First-principles data

rhombohedral ordered CdHf0.5Ti0.5O3 (No. 146)
functional: HSE
computed band-gap energy: 4.65 eV

triclinic In8N4P2SbAs (No. 1)
functional: GGA-PBEsol
volume per atom: 21.3 A^3/atom

monoclinic hafnium tantalum tungsten carbide Hf3Ta3W2C8 (No. 10)
functional: GGA-PBEsol
volume per atom: 11.1 A^3/atom

monoclinic Ti3Pt2Ni intermetallic (No. 11)
functional: GGA-PBEsol
formation enthalpy: -0.76 eV/atom

trigonal rubidium magnesium bismuth chloride RbMgBiCl6 (No. 149), neutral Cl vacancy, simulation box of 27 atoms
functional: M08-SO
remark: doubtful
computed width of the largest electronic gap close to EF: 3.888 eV

tetragonal potassium yttrium scandium telluride K2YScTe8 (No. 89)
functional: LDA
formation enthalpy: -0.92 eV/atom

LaNiAu2 (Cmcm), (010) surface, 14.6 Å film
functional: vdW-DF3-opt2
density of states N(E) averaged over approximately EF ± 0.2 eV: 0.605 states/eV per atom

chalcopyrite ZnSnP2 (I-42d), Co substituting for Sn, 1 in 8
functional: PBEsol+SOC
net spin magnetic moment per cell: 0.997 Bohr magnetons
max. atomic spin moment ms: 0.754 Bohr magnetons
largest magnitude of the atomic orbital moment μL: 0.029 Bohr magnetons

tetragonal AuCu3Al2 intermetallic (No. 141), (001) surface plane, 11.5 Å slab
functional: EAM (force field)
surface energy σ: 1.23 J/m2

tetragonal MgSc2Sn intermetallic (No. 123), neutral Sn vacancy, 32-atom supercell, referenced to the pure elements
functional: HSE
remark: doubtful: it includes the strain energy of another functional's geometry
defect formation energy: 3.80 eV

orthorhombic vanadium tungsten molybdenum silicide VWMo2Si8 (010) surface (No. 35), 11.7 Å slab
functional: PET-OMat-S (machine-learned potential)
surface energy σ: 2.17 J/m2

δ-Al3Ni2, Hg substituting for Al (11-fold site), 1 out of 18
functional: HISS
density of states N(E) averaged over approximately EF ± 0.4 eV: 0.222 states/eV per atom

tetragonal ordered SrMg0.5Zn0.5Bi2 (No. 119)
functional: GGA-PBEsol
formation enthalpy: -0.55 eV/atom

tetragonal NbNi2 intermetallic (No. 139), neutral Nb vacancy, supercell size: 27 atoms, chemical potential limit: Ni-rich
functional: r²SCAN
defect formation energy: 2.74 eV

Au3Sb2 (P21/c)
functional: GGA-PBEsol
density of states N(E) averaged over approximately EF ± 0.4 eV: 0.361 states/eV per atom

tetragonal BeCd4Se4S (No. 82)
functional: GGA-PBEsol
elastic constant C33: 76.85 GPa
elastic constant C44: 28.92 GPa
max. Γ phonon freq. (computed cell): 460.9 1/cm
ΔH_mix relative to BeCd4Se5 (I-4) and BeCd4S5 (I-4): 4.527 meV per atom
Poisson's ratio (Voigt–Reuss–Hill average): 0.342
longitudinal sound velocity vl (polycrystalline): 3.989 km s⁻¹